{"compound": "Y2C3N6", "space_group": "C2/m", "system": "Mn substituting for Y, 1 in 6", "method": "AM05", "remark": "doubtful: it includes the strain energy of another functional's geometry", "substitution energy E_sub [eV]": 6.4}
{"compound": "Ir4Rh6NiPt3", "space_group": "P1, No. 1", "method": "GGA-PBEsol", "volume [Å³/atom]": 14}
{"compound": "Ru2Co3Ni9Zn2", "space_group": "Fmm2, No. 42", "method": "r²SCAN", "remark": "doubtful: it includes the strain energy of another functional's geometry", "ΔHf [eV atom⁻¹]": 0.0}
{"compound": "NbRu2Al(110) surface", "space_group": "P4/mmm, No. 123", "system": "6.5 Å thick", "method": "GGA-PBEsol", "N(E) within ~0.2 eV of EF [states/eV per atom]": 0.784}
{"compound": "Ba3Sr2CaPd3Ag3", "space_group": "C2, No. 5", "method": "DFT-LDA", "remark": "doubtful: it includes the strain energy of another functional's geometry", "ΔHf [eV atom⁻¹]": -0.4}
{"compound": "Cs3Al2GaBi3H3", "space_group": "R3, No. 146", "method": "r²SCAN", "remark": "doubtful", "directional harmonic mean hole mass ⟨1/mh*⟩⁻¹ [m₀]": 0.095}
{"compound": "BaIrS2", "space_group": "Cmcm, No. 63", "method": "r²SCAN", "volume [Å³/atom]": 25}
{"compound": "RbAu3Si", "space_group": "R3m", "method": "TM", "volume [Å³/atom]": 23}
{"compound": "CaMgSc4O8", "space_group": "R3m", "system": "Bi substituting for Ca, 1 in 4", "method": "r2SCAN+rVV10", "substitution energy E_sub [eV]": 7.6}
{"compound": "Zr2NbAu(110) surface", "space_group": "P4/mmm, No. 123", "system": "4.8 Å thick", "method": "HSE", "remark": "doubtful", "N(E) within ~0.2 eV of EF [states/eV per atom]": 0.960}
{"compound": "Ga2AlAsTe2S", "space_group": "Cm, No. 8", "method": "GGA-PBEsol", "ΔHf [eV atom⁻¹]": -0.4}
{"compound": "Ge6C", "space_group": "C2/m, No. 12", "system": "Ge-site As (As(Ge)) (site 5 of 6), 1/24 substitution", "method": "HSE", "remark": "doubtful: it includes the strain energy of another functional's geometry", "substitution energy E_sub [eV]": 0.3}
{"compound": "TiV2N", "space_group": "P4/nmm, No. 129", "method": "SG4", "N(E) within ~0.4 eV of EF [states/eV per atom]": 0.803}
{"compound": "NaLiRa2Ag2As4", "space_group": "C222", "method": "LAK", "remark": "doubtful: it includes the strain energy of another functional's geometry", "ΔHf [eV atom⁻¹]": -0.6}
{"compound": "ordered Sc0.5Al0.5N(001) surface", "space_group": "P4/nmm, No. 129", "system": "8.4 Å thick", "method": "HSE", "ionization potential (IP) [eV]": 3.6}
{"compound": "Hf2TaAu", "space_group": "P4/mmm, No. 123", "method": "r²SCAN", "N(E) within ~0.4 eV of EF [states/eV per atom]": 0.885}
{"compound": "Ag2GeTe3(010) surface", "space_group": "Cmc21, No. 36", "system": "7.6 Å thick", "method": "PET-OMat-S (machine-learned potential)", "surface energy [J/m²]": 0.1}
{"compound": "Tl2HgSe2", "space_group": "P21/c, No. 14", "system": "neutral Hg self-interstitial (Hg(i)), supercell size: 30 atoms, reference: pure elements", "method": "GAM", "remark": "doubtful: it includes the strain energy of another functional's geometry", "E_form [eV]": 1.9}
{"compound": "Ba2Au4Sn3Sb", "space_group": "C222, No. 21", "system": "Au-site Li (Li(Au)) (site 1 of 3), 1/12 substitution", "method": "GAM", "N(E) within ~0.4 eV of EF [states/eV per atom]": 0.469}
{"compound": "PdCuZnAl(110) surface", "space_group": "P4mm, No. 99", "system": "6.4 Å thick", "method": "DFT-LDA", "remark": "doubtful", "N(E) within ~0.2 eV of EF [states/eV per atom]": 0.383}
{"compound": "YSeO3F", "space_group": "P21/c", "system": "(001) surface, 7.0 Å film", "method": "r²SCAN", "ionization potential (IP) [eV]": 6.8}
{"compound": "BaSbAs2", "space_group": "C2/m", "system": "Bi substituting for Sb, 1 in 8", "method": "DFT-LDA", "remark": "doubtful: it includes the strain energy of another functional's geometry", "substitution energy E_sub [eV]": 0.2}
{"compound": "ordered Mg0.5Hg0.5S", "system": "slab cut parallel to the (010) plane, thickness ≈ 9 Å, indices referred to the ordered cell, Pb substituted for the outermost Hg", "method": "GGA-PBEsol", "remark": "doubtful", "EA [eV]": 4.8}
{"compound": "ordered K1.5Na0.5PO3F", "space_group": "P-3m1, No. 164", "system": "neutral Na on the K site (Na(K)) (6-fold site), 42-atom simulation cell", "method": "r²SCAN", "calculated width of the largest electronic gap close to EF [eV]": 5.352, "calculated energy separation between the highest filled and lowest empty states [eV]": 5.352}